At the hybrid DFT (HSE06) level, orthorhombic AuCa2P2Pd (space group Amm2) (remark: doubtful) shows a density of states within about 0.4 eV of the Fermi energy of 0.174 states/eV per atom. According to DFT (r2SCAN), tetragonal La2Mn2O3S2 (space group I4/mmm) has a computed electronic band gap of 1.27 eV. At the SCAN+rVV10 level, orthorhombic AgAu2Zn (space group Cmmm) shows a density of states within about 0.2 eV of the Fermi energy of 0.279 states/eV per atom and an avg. Fermi velocity vF of 9.841 10⁵ m/s. At the GW (G0W0 from HSE06) level, BaSeI (space group Immm) shows a computed direct band gap of 4.083 eV.